Simulation summary

Within PBE0-D3(BJ)//ωB97X-D3(BJ), the gas-phase ligand exchange Co(Me-amd)2 + Al(CH3)3 → Co(Me-amd)(CH3) + Al(Me-amd)(CH3)2 (Me-amd: N,N'-dimethylacetamidinate) (remark: not checked against measurements) is found to have a transition-state enthalpy at 298 K (relative to the separated reactants, quartet path, step 1 of 2) of -102.8 kJ/mol.
An In atom (bonded to 5 O; 3.59 Å from the defect) at an O vacancy (charge +2; the missing O was bonded to 2 In and 1 Ga; nearest metals Ga at 1.3 Å, In at 2.4 Å, In at 2.5 Å, Zn at 2.9 Å and In at 3.3 Å) in a-In–Ga–Zn–O with cation ratio In:Ga:Zn = 10:1:1 was studied in LAK on r²SCAN geometries (remark: such values missed their lab check, which had only other elements; a learned potential made the glass; includes a lasting rearrangement of the glass), where its quadrupole coupling C_Q of ¹¹⁵In equals 191 MHz.
3C-SiC (F-43m) containing 1.5×10²¹ cm⁻³ of substitutional Mn_Si (3.12% of the Si sublattice) (periodic charge-neutral doping, pristine r2SCAN lattice constants, SOC not included) was studied in HSE06 on r²SCAN geometries (remark: not checked against measurements), where its band velocity relative to the undoped band's (corrected for the array's band folding, conduction band, at the level that one electron per dopant would reach) equals 0.93, its spectral weight kept by the unfolded band (conduction band, at the level that one electron per dopant would reach) equals 86 %, its share of the band on Mn (conduction band, at the level that one electron per dopant would reach) equals 12 % and its share of the band on the replaced atom before doping (conduction band, at the level that one electron per dopant would reach) equals 2.2 %.
Within HISS, interstitial H in amorphous Sn-Zn-O with an Sn/Zn atomic ratio of 1/2 (154-atom cell, configuration 2, Fermi energy at the conduction band edge, ½H2 reference) (remark: a learned potential made the glass; not checked against measurements; corrected for the glass's own relaxation) is found to have a formation energy at the most stable site (charge +1) of -1.23 eV.
Within HSE06, the complex formed by interstitial hydrogen and a silicon dopant on a zirconium site in monoclinic ZrO2 (charge 0, spin 1/2, about C1 symmetry, nucleus: Si with 3 O at 1.63 to 1.66 Å and 1 Zr at 2.87 Å, part of the defect and with the most spin) (remark: this charge is never the stable one) is found to have a net spin on the atom (in its Voronoi cell) of 0.391 electrons, a net s spin on the atom (in its PAW sphere) of 0.116 electrons, a net p spin on the atom (in its PAW sphere) of 0.159 electrons and a net d spin on the atom (in its PAW sphere) of 0.018 electrons.
Within r²SCAN on HSE06 geometries, an oxygen divacancy in theta-Al2O3 (charge -1, spin 1/2, on the O site with 3 Al at a mean 1.83 Å and the O site with 3 Al at a mean 1.79 Å, about C1 symmetry, nucleus: Al with 4 O at 1.89 to 2.07 Å, with the most spin) is found to have a quadrupole coupling eQVzz/h of ²⁷Al of -9.14 MHz and a net spin on the atom (in its Voronoi cell) of 0.214 electrons.
Within r²SCAN on HSE06 geometries, the complex formed by interstitial hydrogen and a calcium dopant on an aluminum site in AlN (aluminum nitride) (charge +1, spin 1/2, about C1 symmetry, nucleus: Al with 4 N at 1.85 to 1.91 Å, 1.91 Å from the atom with the most spin) (remark: the isotropic part lacks core polarization) is found to have an isotropic ²⁷Al hyperfine coupling a of -26.7 MHz and an axial ²⁷Al hyperfine coupling b (A∥ = a + 2b) of 0.59 MHz.
Re on Al's site in CuAl2 (I4/mcm) was studied in PBEsol on r²SCAN geometries (remark: not checked against measurements), where its solution energy (against bulk Re and bulk Al) equals 1.17 eV.